GaPdO2 (R-3m) by PBE -> magnetization M 0.00 μB/atom